## [Sn(NH₂OH)₂(H₂O)₂]2+ cation in aqueous media, distorted seesaw, singlet, ligand bound by 2 O on N, protonated at amine N ×2; ligand, in any protonation state: hydroxylamine
ωB97M-V/SMD//B3LYP-D4 with no outer waters results
intrinsic atomic orbital (IAO) charge of the Sn atom: 1.18 e
average NH₂OH ligand charge (IAO): 0.26 e
average IAO charge per water ligand: 0.15 e
partial charge on the most positive H atom from intrinsic atomic orbital analysis: 0.435 e

## [Sn(C₃H₂O₄)(OH)]⁻ dissolved in water, distorted trigonal pyramidal, singlet, ligand bound by 2 carboxyl O; ligand, in any protonation state: malonate
ωB97M-V/SMD//B3LYP-D4 with no outer waters results
intrinsic atomic orbital (IAO) charge of the Sn atom: 1.10 e
Knizia IAO charge on the malonate ligand: -1.49 e
IAO partial charge of the OH ligand: -0.62 e
partial charge on the most positive H atom from intrinsic atomic orbital analysis: 0.380 e